Simulation summary

LaAlTa₂O₈ (lanthanum aluminum tantalum oxide) (Cmmm) by HSE06 → ΔE_f -3.02 eV atom⁻¹